{"formula": "bare (110) face of GaAs", "case": "surface As atom (bonded to 3 Ga, and to W of the adsorbate; 0.3 Å below the adsorbate-free surface's top heavy atom) beside the adsorbed product of the step WF6 → WF5* + F*, at a coverage of 0.74/nm²", "xc": "r²SCAN ΔSCF on r²SCAN+rVV10 geometries", "remark": "its lab check passed, but had no case like this; the product may have lower forms", "initial-state part of BE(As 3d5/2) − BE(substrate As 3d5/2) [eV]": 0.13}